fluorite-type ScH₂ [Fm-3m, cubic]; r2SCAN; density of states within about 0.2 eV of the Fermi level 0.222 states/eV per atom; mean Fermi velocity 5.941 10⁵ m/s
orthorhombic HfTiSi₂ [Cmmm, orthorhombic]; PBEsol+SOC; density of states within about 0.2 eV of the Fermi level 0.467 states/eV per atom
LiPtIn2 [Fm-3m]; PBE; density of states within about 0.2 eV of the Fermi level 0.251 states/eV per atom; mean Fermi velocity 10.87 10⁵ m/s; shear modulus (Hill average) 29.96 GPa; Young's modulus (Hill average) 80.36 GPa; elastic constant C11 101.3 GPa; elastic constant C12 75.69 GPa
monoclinic PtNi₃Ge₂Si₂ [Pm, monoclinic], +3% biaxial strain in the (001) plane; PBEsol; density of states within about 0.2 eV of the Fermi level 0.278 states/eV per atom; energy relative to the unstrained cell 17.16 meV/atom; mean in-plane stress, positive in tension 6.699 GPa